{"formula": "C12H13N2O8V", "sg": "P-1", "xc": "r²SCAN+rVV10 shifted to the HSE06 gap", "onset of direct absorption at 1 per μm [eV]": 4.46, "calculated onset above band gap [eV]": 0.07, "onset of direct absorption at 10 per μm [eV]": 4.91, "direct absorption at 589 nm [per μm]": 0.00, "efficiency of an ideal solar cell 0.5 μm thick by direct absorption [%]": 0.0}
{"formula": "K4HfS4", "sg": "P-1", "xc": "r²SCAN+rVV10", "electron density of states mass [m_e]": 0.56, "effective density of conduction states at 300 K [per cm³]": 1.1e+19, "distance to the next conduction band [eV]": 0.23, "hole mass [m_e]": 9.2, "hole density of states mass [m_e]": 10, "effective density of valence states at 300 K [per cm³]": 8.5e+20}